Calculated properties

formula, system, theory, remark, log10 of the uptake rate on oxidised TiN over that on SiO₂ at 150 °C, log10 of the uptake rate on oxidised TiN over that on SiO₂ at 250 °C
"TiN(111) bearing a full monolayer of O on the next N sites, one third of them capped with H, vs. amorphous SiO₂ at 4.1 OH/nm²", "initial uptake of HfCl4 after the inhibitor acetic acid (100 Pa; a layer with a one-molecule gap in each cell wherever it stays), precursor supplied at 10 Pa", transition-state theory on r2SCAN+rVV10 (no better than guessing on published processes), "this method missed its lab check on sticking probabilities; first steps on ideal surfaces, not a film's selectivity; one patch of a glass that a learned potential made; the slab has a lower form; this approach missed its lab check on selectivity; uptake on SiO2 may be too low; uptake on oxidised TiN is rough", 0.0, 0.2